With GGA-PBEsol, we obtain for the (101) surface plane of tetragonal Se4V5 (space group I4/m) (d_slab = 12.3 Å) a work function of 3.88 eV.
With GGA-PBEsol, we obtain for the (100) surface plane of tetragonal Co2PtRh (space group I-4m2) (d_slab = 7.4 Å) a work function of 5.04 eV.
With r2SCAN meta-GGA, we obtain for the (11-20) surface of Ti3TaC2N2 (space group R-3m) (7.6 Å film) a work function of 3.48 eV.
With DFT-LDA, we obtain for an ultrathin sheet of hexagonal AsClSe (space group P63mc) (5 ML) (remark: doubtful) a work function of 6.77 eV.
With HSE06 hybrid DFT, we obtain for the (11-20) surface of InBi (space group P-6m2) (8.6 Å film) a work function of 4.17 eV.
With HSE06 hybrid DFT, we obtain for the (10-10) surface plane of hexagonal Ga3Ge2La3Pd (space group P-62m) (d_slab = 6.3 Å) a work function of 2.74 eV.
Calculations on the (001) surface plane of monoclinic AlIn2 (space group C2/c) (d_slab = 11.1 Å) with MGGAC yield a work function of 4.11 eV.
Calculations on the (001) surface plane of lacunar spinel GeSe8V4 (space group F-43m) (d_slab = 10.0 Å) with BLYP yield a work function of 4.49 eV.
With HISS, we obtain for the (110) surface plane of tetragonal Al5Co4Pd (space group P4/mmm) (d_slab = 4.0 Å) a work function of 4.53 eV.
Calculations on the (111) surface of V (space group Im-3m) (16.2 Å film) with GGA-PBEsol yield a work function of 3.94 eV. In the lab, V (bcc, Im-3m) shows a work function of 4.11 eV (photoelectric).
Calculations on the (110) surface of tetragonal CeC2 (space group I4/mmm) (10.5 Å film) with MS1 yield a work function of 2.39 eV. As measured, CeC2 (I4/mmm) has a work function of 2.49 eV.
Calculations on the (110) surface plane of tetragonal AuCa5Zn4 (space group P4/mmm) (d_slab = 5.1 Å) with r2SCAN+D3(BJ)-ATM yield a work function of 2.82 eV.
With GGA-PBEsol, we obtain for the (010) surface plane of monoclinic Au2La3Si4 (space group C2/m) (d_slab = 6.4 Å) a work function of 3.62 eV.
Calculations on the (001) surface plane of monoclinic GeNiTa2 (space group P21/m) (d_slab = 13.1 Å) with GGA-PBEsol yield a work function of 4.00 eV.
Calculations on the (100) surface plane of monoclinic AgCa2Cu2 (space group C2/c) (d_slab = 14.2 Å) with r2SCAN meta-GGA yield a work function of 2.71 eV.
Calculations on the (10-10) surface plane of hexagonal GaMgPd (space group P-62m) (d_slab = 21.3 Å) with vdW-DF-cx yield a work function of 4.02 eV.
With r2SCAN meta-GGA, we obtain for the (001) surface plane of orthorhombic BiScZr2 (space group Cmcm) (d_slab = 6.4 Å) a work function of 3.55 eV.
With r2SCAN+SOC, we obtain for the (10-10) surface of TiNb2C (space group P63/mmc) (10.6 Å film) a work function of 3.40 eV.
Calculations on the (11-20) surface plane of hexagonal CNTaW (space group P-6m2) (d_slab = 5.8 Å) with GGA-PBEsol yield a work function of 4.57 eV.
Calculations on the (10-11) surface plane of mu-Ni7Ta6 (d_slab = 12.3 Å) with r2SCAN+rVV10 yield a work function of 4.40 eV.
With r2SCAN+SOC, we obtain for the (11-20) surface plane of rhombohedral CuRh3 (space group R-3m) (d_slab = 4.0 Å) a work function of 4.25 eV.
Calculations on the (101) surface plane of tetragonal SbTi3 (space group I4/mcm) (d_slab = 4.6 Å) with r2SCAN+SOC yield a work function of 3.71 eV.
Calculations on a film, in (100) orientation, of Ag2CuMg (film thickness ca. 10 Å, Miller indices {110} in the underlying tetragonal lattice, Cd substitution at the outermost Ag positions) with r2SCAN meta-GGA yield a work function of 4.03 eV.
With OFR2, we obtain for the (110) surface plane of orthorhombic Al6CoGa2 (space group Immm) (d_slab = 13.5 Å) a work function of 4.20 eV.
Calculations on the (100) surface of Hf4GeSi (space group I422) (6.5 Å film) with r2SCAN meta-GGA yield a work function of 2.96 eV.
Calculations on the (100) surface plane of orthorhombic Ba3CaSr2 (space group Cmmm) (d_slab = 6.6 Å) with HSE06 hybrid DFT yield a work function of 2.35 eV.
Calculations on an ultrathin sheet of rhombohedral NbTe8Zr3 (space group R-3m) (1 ML) with DFT-LDA (remark: doubtful) yield a work function of 4.96 eV.
With GGA-PBEsol, we obtain for the (11-20) surface of HgGe2S2 (space group R-3m) (7.1 Å film) a work function of 4.37 eV.
With r2SCAN+SOC, we obtain for the (110) surface of Sc2PtPd (space group Fm-3m) (6.9 Å film) a work function of 3.74 eV.
With r2SCAN meta-GGA, we obtain for a film, in (010) orientation, of Au5Sc (≈8 Å thick, Au → Cu substitution at the outermost Au sites) a work function of 3.65 eV.
Calculations on the (10-11) surface plane of α2-AlTi3 (d_slab = 16.8 Å) with GGA-PBEsol yield a work function of 4.03 eV.
With GGA-PBEsol, we obtain for the (100) surface of YFePdSi2 (space group I-4m2) (5.9 Å film) (remark: doubtful) a work function of 4.20 eV.